Calculations on O substituting for Cl in HfNCl [R-3m] (under +1.6% of biaxial strain in the (0001) plane (on the ordered crystal's own axes), 25% O) with PBE+D3(BJ) yield a cell spin magnetic moment of 1 μB and a highest spin magnetic moment among all atomic sites of 0.352 μB.